Calculated properties

* InAsF6 (space group R-3, no. 148): DFT-PBEsol computed electronic band gap 3.12 eV